First-principles data

Zr2Ta2Rh (I4/mmm) by r²SCAN -> volume 18.7 Å³ per atom
monoclinic Ag2Al2STe3 (No. 5) by PET-OMAD-S (machine-learned potential) -> volume 27.3 Å³ per atom
cubic TiMn2Sb (No. 225) by r²SCAN (remark: doubtful) -> volume 16.1 Å³ per atom
monoclinic Mg3ZnCd2S3Se3 (No. 8) by HSE -> volume 24.8 Å³ per atom